Computed values

A vanadium dopant on an In site in zincblende InSb [F-43m] was studied in r²SCAN+rVV10, where its Q_Bader(V), q = 0 equals 1.05 e.
A vanadium dopant on a Li site in ferroelectric LiNbO3 [R3c] was studied in r²SCAN (remark: this charge state isn't settled), where its Q_Bader(V), q = +4 equals 2.37 e, its Q_Bader(V), q = +3 equals 2.21 e, its Q_Bader(V), q = +2 equals 1.96 e, its Q_Bader(V), q = +1 equals 1.72 e and its Q_Bader(V), q = -2 equals 1.56 e.